Crystal	System	Method	Remark	Log10 of the rate of crossing the barrier in s⁻¹ (from the gas at 1 Torr, per free site, 150 °C)	Log10 of the rate of crossing the barrier in s⁻¹ (from the gas at 1 Torr, per free site, 250 °C)	Log10 of the rate of crossing the barrier in s⁻¹ (from the gas at 1 Torr, per free site, 350 °C)	Log10 of the rate constant of crossing the barrier in s⁻¹ (from the adsorbed state, 150 °C)	Log10 of the rate constant of crossing the barrier in s⁻¹ (from the adsorbed state, 250 °C)	Log10 of the rate constant of crossing the barrier in s⁻¹ (from the adsorbed state, 350 °C)
amorphous SiO$_{2}$ with 1.4 free OH per nm²	ligand transfer O* + COCl2 → O-COCl* + Cl*, which hands Cl to a top Si atom (originally bonded to 4 O), simulation cell with a 1.45 nm² cross-section parallel to the surface	transition-state theory on ωB97M-V//r2SCAN+rVV10	not checked against measurements; one patch of a glass that a learned potential made; the site is in a strained three-membered ring; the surface is metastable, as it has a lower form	-13.6	-10.9	-9.0	-8.1	-4.2	-1.6